Computed values

We ran rev-vdW-DF2//r2SCAN+rVV10 on the reaction MoOF4 → MoOF3* + F* at a full inhibitor layer of butanethiol (bound by BuSH → C4H9S* + ½ H2; 5.9 per nm²) on clean (110) facet of Mo (surface cell area 1.54 nm²) (remark: not checked against measurements; from a constrained structure, not a true saddle; its electronic state is in doubt; the inhibitors move aside, over an unknown barrier; the top may be a constrained point on the way into the layer) and found that its transition-state energy (relative to the separated reactants) is 0.76 eV.
When the reaction [C5H5N]* + MoO2Cl2 → [C5H5N]·MoO2Cl2 at a full inhibitor layer of pyridine (bound by pyridine → pyridine*; 0.9 per nm²) on amorphous Al$_2$O$_3$ with 7.2×10¹⁴ OH/cm² (surface cell area 1.11 nm²) is calculated with ωB97M-V//r2SCAN+rVV10 (remark: not checked against measurements; one patch of a glass that a learned potential made; the slab has a lower form), the transition-state energy (relative to the separated reactants) is -0.06 eV, the activation barrier (from the adsorbed state) is 1.77 eV, the reaction energy (from the separated reactants to the adsorbed products) is -0.51 eV and the reaction energy (from the separated reactants to the separated products) is 0.64 eV.
We ran rev-vdW-DF2//r2SCAN+rVV10 on the reaction [CH3O3S]* + MoO2Cl2 → Cl* + [CH3O3S]MoO2Cl at a full inhibitor layer of methanesulfonic acid (bound by MeSO3H + NH2* → CH3SO3* + NH3; 3.4 per nm²), less one molecule per cell, on a-Si$_3$N$_4$ surface bearing 4.3 NH$_2$ groups and 4.3 NH groups per nm² (surface cell area 1.16 nm²) (remark: not checked against measurements; its edge-sharing tetrahedra may be unusually reactive; one patch of a glass that a learned potential made; the slab has a lower form) and found that its transition-state energy (relative to the separated reactants) is 1.45 eV, its activation barrier (from the adsorbed state) is 2.34 eV, its reaction energy (from the separated reactants to the adsorbed products) is -0.12 eV and its reaction energy (from the separated reactants to the separated products) is 0.85 eV.
When the reaction O-[C3H9Si]* + MoCp2H2 → O-MoH(C5H5)2* + [C3H9Si]H (MoCp2H2 = bis(cyclopentadienyl)dihydridomolybdenum) at a full inhibitor layer of (dimethylamino)trimethylsilane (bound by SiMe3(NMe2) + H* → SiC3H9* + C2H7N; 2.8 per nm²), less one molecule per cell, on amorphous SiO$_2$ with 4.1×10¹⁴ OH/cm² (surface cell area 1.45 nm²) is calculated with r2SCAN+rVV10 (remark: not checked against measurements; from a constrained structure, not a true saddle; one patch of a glass that a learned potential made; the slab has a lower form), the transition-state energy (relative to the separated reactants) is 2.53 eV and the activation barrier (from the adsorbed state) is 3.23 eV.